First-principles data

Formula, Space group, Functional, Static εr
SrFeSbO5, "Pbam, No. 55", "r2SCAN, with HSE06's ε∞", 11
Zn2GeS4, I-42m, r2SCAN meta-GGA, 8
MgBeSn2P4, "I-4, No. 82", r2SCAN meta-GGA, 12
Zr3GeO8, "I-42m, No. 121", r2SCANh, 22